DFT results

Within PET-OMat-S (machine-learned potential), B4 magnesium selenide (at 3 GPa) is found to have an average lattice thermal conductivity at room temperature of 13.57 W m-1 K-1, a basal-plane (⊥ c) lattice thermal conductivity at room temperature of 12.85 W m-1 K-1, a c-axis lattice thermal conductivity at room temperature of 15.02 W m-1 K-1 and an orientation-averaged phonon thermal conductivity at room temperature for isotopically pure material of 14.37 W m-1 K-1.